First-principles data

GGA-PBEsol gives MnRhZn2 in P4/mmm a calculated Eg of 0.00 eV.

WC predicts that MgTaPtAu in P4mm (1 + 1 superlattice) (remark: doubtful: it includes the strain energy of another functional's geometry) has a formation energy of -0.52 eV atom⁻¹.

SCAN gives Nb2V2PdIn in Cmmm (superlattice, 1/1 stacking) (remark: doubtful: it includes the strain energy of another functional's geometry) a formation energy of -0.14 eV atom⁻¹.

WC predicts that La2Y2Mg2AlGa in Pma2 (superlattice, 2/2 stacking) (remark: doubtful: it includes the strain energy of another functional's geometry) has a formation energy of -0.29 eV atom⁻¹.

MACE-MPA-0 (machine-learned potential) predicts that Ti2MoCo in P4/mmm has a modulus of rigidity (Hill average) of 40.83 GPa, a Hill Young's modulus EH of 112.9 GPa, an elastic constant C11 of 237.7 GPa, an elastic constant C12 of 124.5 GPa, an elastic constant C13 of 119.4 GPa and an elastic constant C33 of 241.0 GPa.

r²SCAN gives Ni2SnSb in Amm2 a mean atomic volume of 16.4 Å^3/atom.

r²SCAN gives Ca2Mg4Se3S3 in P2/m (superlattice, 1/1 stacking) a calculated Eg of 3.08 eV.

r²SCAN predicts that Nb4Co6SiGe in P-3m1 (superlattice, 1/1 stacking) has a formation energy of -0.30 eV atom⁻¹.

GGA-PBEsol gives Pd2AlSn in P21/c (2 + 2 superlattice) an elastic Debye temperature θD of 312.5 K.

r²SCAN predicts that Mg4SSe3 in I-42m has a mean atomic volume of 25.2 Å^3/atom.

TM gives Rh6FeIr in P-3m1 (superlattice, 2/2 stacking) a density of states within about 0.4 eV of the Fermi energy of 1.208 states/eV per atom, a spin polarization near EF of 10.42 % and a highest spin magnetic moment among all atomic sites of 3.155 μ_B.

r²SCAN gives Pb3SnSe4 in Pmm2 a formation energy of -0.61 eV atom⁻¹.